Relaxed structures from a DFT study of MoCl5 adsorbed on Mo(321) precovered with 7.2 Cl per nm²

They can include metastable forms and reference structures, such as a clean host or a free molecule. Learned potentials proposed many of the starting structures, and made any amorphous part.

A slab (Cl13Mo67), relaxed in rev-vdW-DF2 with the first 30 atoms held:
80
Lattice="9.9571 0 0 -1.9914 11.1768 0 0 0 25" pbc="T T F"
Mo 0 0 6
Mo 7.966 1.863 6
Mo 5.974 3.726 6
Mo 3.983 5.588 6
Mo 1.991 7.451 6
Mo 0 9.314 6
Mo 2.987 0.532 6.841
Mo 0.996 2.395 6.841
Mo 8.961 4.258 6.841
Mo 6.97 6.121 6.841
Mo 4.978 7.983 6.841
Mo 2.987 9.846 6.841
Mo 5.974 1.065 7.683
Mo 3.983 2.927 7.683
Mo 1.991 4.79 7.683
Mo 0 6.653 7.683
Mo 7.966 8.516 7.683
Mo 5.974 10.379 7.683
Mo 8.961 1.597 8.525
Mo 6.97 3.46 8.525
Mo 4.978 5.322 8.525
Mo 2.987 7.185 8.525
Mo 0.996 9.048 8.525
Mo -0.996 10.911 8.525
Mo 3.983 0.266 9.366
Mo 1.991 2.129 9.366
Mo 0 3.992 9.366
Mo 7.966 5.854 9.366
Mo 5.974 7.717 9.366
Mo 3.983 9.58 9.366
Mo 6.971 0.811 10.22
Mo 4.99 2.681 10.211
Mo 3.006 4.538 10.223
Mo 1.017 6.383 10.196
Mo -0.973 8.256 10.216
Mo 6.984 10.132 10.197
Mo 0.024 1.312 11.048
Mo 0.029 10.642 11.031
Mo 8.007 3.17 11.095
Mo 6.004 5.04 11.086
Mo 4.018 6.9 11.054
Mo 2.035 8.75 11.068
Mo 3.02 1.866 11.843
Mo 5.027 0.028 11.867
Mo 1.016 3.692 11.884
Mo -0.992 5.609 11.909
Mo 7.006 7.483 11.858
Mo 4.986 9.312 11.879
Mo 0.032 7.961 12.728
Mo 8.006 9.77 12.742
Mo 7.977 0.402 12.8
Mo 6.014 2.35 12.788
Mo 4.024 4.139 12.805
Mo 1.984 6.011 12.8
Mo 8.963 2.959 13.525
Mo 6.983 4.935 13.47
Mo 5.017 6.71 13.507
Mo 3.034 8.565 13.475
Mo 1.043 10.363 13.455
Mo 1.024 0.974 13.577
Mo 3.916 1.572 14.33
Mo 1.809 3.377 14.288
Mo 0.007 5.335 14.318
Mo 8.016 7.405 14.444
Mo 5.909 9.052 14.356
Mo 3.922 10.943 14.378
Cl 8.963 0.995 15.035
Cl 6.988 3.121 15.015
Cl 3.014 6.668 15.034
Cl 3.906 3.824 15.433
Mo -0.319 9.384 15.464
Cl 2.022 9.405 15.593
Cl 6.258 6.019 15.676
Cl 1.884 0.727 15.958
Cl -0.188 6.962 16.165
Cl 7.456 9 16.312
Cl 5.21 1.097 16.358
Cl 0.631 3.97 16.359
Cl 4.749 9.671 16.392
Cl 0.073 9.513 17.879

A slab (Cl13Mo67), relaxed in rev-vdW-DF2 with the first 30 atoms held:
80
Lattice="9.9571 0 0 -1.9914 11.1768 0 0 0 25" pbc="T T F"
Mo 0 0 6
Mo 7.966 1.863 6
Mo 5.974 3.726 6
Mo 3.983 5.588 6
Mo 1.991 7.451 6
Mo 0 9.314 6
Mo 2.987 0.532 6.841
Mo 0.996 2.395 6.841
Mo 8.961 4.258 6.841
Mo 6.97 6.121 6.841
Mo 4.978 7.983 6.841
Mo 2.987 9.846 6.841
Mo 5.974 1.065 7.683
Mo 3.983 2.927 7.683
Mo 1.991 4.79 7.683
Mo 0 6.653 7.683
Mo 7.966 8.516 7.683
Mo 5.974 10.379 7.683
Mo 8.961 1.597 8.525
Mo 6.97 3.46 8.525
Mo 4.978 5.322 8.525
Mo 2.987 7.185 8.525
Mo 0.996 9.048 8.525
Mo -0.996 10.911 8.525
Mo 3.983 0.266 9.366
Mo 1.991 2.129 9.366
Mo 0 3.992 9.366
Mo 7.966 5.854 9.366
Mo 5.974 7.717 9.366
Mo 3.983 9.58 9.366
Mo 6.991 0.808 10.199
Mo 5.004 2.664 10.217
Mo 3.014 4.518 10.193
Mo 1.008 6.399 10.218
Mo -0.986 8.252 10.218
Mo 6.978 10.12 10.22
Mo 2.018 8.764 11.009
Mo 0.011 10.636 11.027
Mo 0.029 1.315 11.099
Mo 8.001 3.18 11.054
Mo 6.02 5.042 11.097
Mo 4.026 6.907 11.064
Mo 3.005 1.849 11.888
Mo 1.052 3.728 11.853
Mo -0.984 5.579 11.887
Mo 6.983 7.458 11.906
Mo 4.982 9.344 11.87
Mo 3.008 11.161 11.883
Mo 6.058 2.274 12.75
Mo 2.015 6.056 12.68
Mo 8.007 0.408 12.803
Mo 4.011 4.24 12.754
Mo 0.006 7.857 12.797
Mo 8.042 9.768 12.778
Mo 1.017 10.374 13.394
Mo 8.99 2.973 13.527
Mo 4.977 6.762 13.514
Mo 2.957 8.502 13.486
Mo 1.005 1.154 13.572
Mo 6.984 4.875 13.55
Mo 4.018 1.603 14.284
Mo 2.006 3.503 14.273
Mo -0.007 5.282 14.323
Mo 6.061 8.985 14.306
Mo 7.941 7.134 14.442
Mo 3.706 10.907 14.493
Cl 4.906 4.909 15.049
Cl 7.066 2.951 15.073
Cl -1.163 10.574 15.215
Cl 7.922 0.082 15.333
Cl 1.073 8.565 15.275
Cl 4.132 7.852 15.617
Cl 0.213 2.355 15.715
Mo 1.162 10.984 15.922
Cl 1.881 5.315 15.954
Cl 8.728 5.734 16.363
Cl 7.149 8.339 16.418
Cl 3.38 2.241 16.538
Cl 3.313 10.73 16.926
Cl 0.143 10.582 18.044

A slab (Cl13Mo67), relaxed in rev-vdW-DF2 with the first 30 atoms held:
80
Lattice="9.9571 0 0 -1.9914 11.1768 0 0 0 25" pbc="T T F"
Mo 0 0 6
Mo 7.966 1.863 6
Mo 5.974 3.726 6
Mo 3.983 5.588 6
Mo 1.991 7.451 6
Mo 0 9.314 6
Mo 2.987 0.532 6.841
Mo 0.996 2.395 6.841
Mo 8.961 4.258 6.841
Mo 6.97 6.121 6.841
Mo 4.978 7.983 6.841
Mo 2.987 9.846 6.841
Mo 5.974 1.065 7.683
Mo 3.983 2.927 7.683
Mo 1.991 4.79 7.683
Mo 0 6.653 7.683
Mo 7.966 8.516 7.683
Mo 5.974 10.379 7.683
Mo 8.961 1.597 8.525
Mo 6.97 3.46 8.525
Mo 4.978 5.322 8.525
Mo 2.987 7.185 8.525
Mo 0.996 9.048 8.525
Mo -0.996 10.911 8.525
Mo 3.983 0.266 9.366
Mo 1.991 2.129 9.366
Mo 0 3.992 9.366
Mo 7.966 5.854 9.366
Mo 5.974 7.717 9.366
Mo 3.983 9.58 9.366
Mo 6.99 0.803 10.176
Mo 4.998 2.676 10.192
Mo 3.008 4.542 10.22
Mo 1.008 6.382 10.232
Mo -0.982 8.23 10.216
Mo 6.979 10.106 10.213
Mo 0.041 1.305 11.034
Mo 8.003 3.177 11.028
Mo 2.006 8.745 11.044
Mo 0.029 10.623 11.012
Mo 6.022 5.057 11.086
Mo 4.007 6.93 11.075
Mo 4.996 0.01 11.89
Mo 3.013 1.86 11.867
Mo 1.004 3.705 11.887
Mo 6.959 7.445 11.926
Mo 4.975 9.331 11.863
Mo -0.984 5.587 11.951
Mo 6.071 2.339 12.671
Mo 4.005 4.265 12.677
Mo 8.025 9.793 12.691
Mo 8.022 0.469 12.777
Mo 2.012 6.035 12.846
Mo -0.007 7.931 12.819
Mo 9.085 2.928 13.445
Mo 1.003 10.443 13.426
Mo 1.066 0.992 13.542
Mo 6.98 4.769 13.526
Mo 3.028 8.557 13.507
Mo 4.995 6.676 13.595
Mo 4.026 1.811 14.33
Mo 2.035 3.401 14.332
Mo 6.022 9.145 14.279
Mo -0.106 5.274 14.372
Mo 3.756 10.937 14.409
Mo 7.948 7.2 14.456
Cl 7.935 0.245 15.235
Cl 6.157 2.794 15.156
Cl 1.003 8.777 15.265
Cl 2.145 5.605 15.429
Cl 6.117 5.697 15.643
Cl 4.157 7.946 15.634
Cl 0.782 0.317 15.832
Cl -0.247 3.279 15.858
Mo 1.154 11.161 15.949
Cl 7.313 8.722 16.282
Cl -0.777 6.357 16.428
Cl 3.141 2.432 16.541
Cl 3.37 10.822 16.828
Cl 0.531 10.518 18.181

A slab (Cl13Mo67), relaxed in rev-vdW-DF2 with the first 30 atoms held:
80
Lattice="9.9571 0 0 -1.9914 11.1768 0 0 0 25" pbc="T T F"
Mo 0 0 6
Mo 7.966 1.863 6
Mo 5.974 3.726 6
Mo 3.983 5.588 6
Mo 1.991 7.451 6
Mo 0 9.314 6
Mo 2.987 0.532 6.841
Mo 0.996 2.395 6.841
Mo 8.961 4.258 6.841
Mo 6.97 6.121 6.841
Mo 4.978 7.983 6.841
Mo 2.987 9.846 6.841
Mo 5.974 1.065 7.683
Mo 3.983 2.927 7.683
Mo 1.991 4.79 7.683
Mo 0 6.653 7.683
Mo 7.966 8.516 7.683
Mo 5.974 10.379 7.683
Mo 8.961 1.597 8.525
Mo 6.97 3.46 8.525
Mo 4.978 5.322 8.525
Mo 2.987 7.185 8.525
Mo 0.996 9.048 8.525
Mo -0.996 10.911 8.525
Mo 3.983 0.266 9.366
Mo 1.991 2.129 9.366
Mo 0 3.992 9.366
Mo 7.966 5.854 9.366
Mo 5.974 7.717 9.366
Mo 3.983 9.58 9.366
Mo 6.986 0.819 10.217
Mo 4.995 2.676 10.22
Mo 3 4.525 10.212
Mo 1.018 6.378 10.226
Mo -0.983 8.247 10.185
Mo 6.976 10.108 10.183
Mo 0.048 1.331 11.047
Mo 2.042 8.763 11.032
Mo 0.033 10.623 10.998
Mo 7.994 3.209 11.075
Mo 5.992 5.041 11.077
Mo 4.021 6.895 11.095
Mo 3.001 11.148 11.844
Mo 3.019 1.861 11.88
Mo 0.993 3.738 11.926
Mo -0.981 5.586 11.895
Mo 6.976 7.445 11.897
Mo 5.022 9.306 11.891
Mo 8.021 0.511 12.659
Mo 0.054 7.958 12.687
Mo 8.01 9.811 12.74
Mo 6.014 2.297 12.793
Mo 3.961 4.19 12.836
Mo 1.99 6.102 12.773
Mo 1.045 1.046 13.421
Mo 1.031 10.342 13.449
Mo 8.998 2.927 13.54
Mo 7.031 4.79 13.522
Mo 5.054 6.738 13.598
Mo 3.021 8.441 13.614
Mo 3.856 1.496 14.29
Mo 8.092 7.327 14.319
Mo 5.921 9.169 14.319
Mo 4.03 10.837 14.3
Mo 2.003 3.383 14.395
Mo -0.018 5.478 14.45
Cl 4.905 4.791 15.024
Cl 6.054 1.927 15.315
Cl -1.647 9.685 15.325
Cl -0.089 1.565 15.519
Mo 0.679 8.469 15.472
Cl 8.142 4.038 15.639
Cl 1.931 10.661 15.842
Cl 6.074 7.334 15.973
Cl 2.873 7.68 15.961
Cl 1.506 4.845 16.229
Cl 3.064 2.376 16.409
Cl -0.759 6.741 16.422
Cl 5.262 10.361 16.377
Cl 0.359 9.124 17.779

A slab (Cl8Mo66), relaxed in rev-vdW-DF2 with the first 30 atoms held:
74
Lattice="9.9571 0 0 -1.9914 11.1768 0 0 0 25" pbc="T T F"
Mo 0 0 6
Mo 7.966 1.863 6
Mo 5.974 3.726 6
Mo 3.983 5.588 6
Mo 1.991 7.451 6
Mo 0 9.314 6
Mo 2.987 0.532 6.841
Mo 0.996 2.395 6.841
Mo 8.961 4.258 6.841
Mo 6.97 6.121 6.841
Mo 4.978 7.983 6.841
Mo 2.987 9.846 6.841
Mo 5.974 1.065 7.683
Mo 3.983 2.927 7.683
Mo 1.991 4.79 7.683
Mo 0 6.653 7.683
Mo 7.966 8.516 7.683
Mo 5.974 10.379 7.683
Mo 8.961 1.597 8.525
Mo 6.97 3.46 8.525
Mo 4.978 5.322 8.525
Mo 2.987 7.185 8.525
Mo 0.996 9.048 8.525
Mo -0.996 10.911 8.525
Mo 3.983 0.266 9.366
Mo 1.991 2.129 9.366
Mo 0 3.992 9.366
Mo 7.966 5.854 9.366
Mo 5.974 7.717 9.366
Mo 3.983 9.58 9.366
Mo 6.984 0.816 10.22
Mo 5.003 2.675 10.238
Mo 3.014 4.517 10.205
Mo 1.02 6.385 10.213
Mo -0.976 8.263 10.194
Mo 6.978 10.122 10.216
Mo 2.04 8.767 11.041
Mo 0.04 10.628 11.039
Mo 0.029 1.325 11.086
Mo 7.997 3.166 11.118
Mo 6.007 5.031 11.078
Mo 4.036 6.882 11.06
Mo -0.969 5.587 11.815
Mo 4.985 0.011 11.865
Mo 3.014 1.873 11.879
Mo 1.002 3.732 11.921
Mo 6.987 7.436 11.909
Mo 4.987 9.335 11.863
Mo 2.024 6.126 12.696
Mo 0.02 7.934 12.736
Mo 7.997 9.749 12.716
Mo 7.988 0.419 12.794
Mo 6.002 2.293 12.821
Mo 3.958 4.2 12.819
Mo 0.999 1.025 13.446
Mo 0.986 10.416 13.435
Mo 6.987 4.809 13.546
Mo 4.987 6.836 13.505
Mo 2.99 8.524 13.453
Mo 8.981 3.017 13.576
Mo 3.803 1.514 14.307
Mo -0.005 5.392 14.268
Mo 8.066 7.166 14.261
Mo 3.952 10.82 14.296
Mo 2.013 3.462 14.356
Mo 5.913 9.008 14.425
Cl 9.113 1.047 15.105
Cl 4.958 5.01 15.096
Cl 5.917 1.823 15.527
Cl 8.22 4.216 15.752
Cl 1.58 5.205 16.106
Cl 7.506 8.337 16.26
Cl 2.666 2.128 16.376
Cl 4.575 9.726 16.389
